Simulation summary

Mg5VO6 [C2/m], (010)-oriented surface, 4.5 Å slab / LDA+U+SOC / maximum spin magnetic moment on a single atom 1.821 μ_B / highest atom-resolved orbital moment mL in absolute value 0.024 μ_B
La3Ag2NiGa2Sn [Amm2] / r2SCAN / mean density of states in a window of roughly ±0.4 eV centred on EF 0.611 states/eV per atom
Ti2Fe [I4/mmm] / PBEsol / lowest Γ-point phonon frequency excluding acoustic modes (imaginary reported as negative) 202.2 cm-1
Ta3Te5Se [Cm] / HSE06+D3(BJ) / atomic volume 23.4 Å³/atom